Calculated properties

Formula & Symmetry & Method & Lowest optical phonon at the zone centre (negative if imaginary) [cm⁻¹] \\
\hline
InGaNSb & P3m1 & GGA-PBEsol & 52.35 \\
Zn2PI & R3m & SevenNet-l3i5+D3(BJ) (machine-learned potential) & 54.08 \\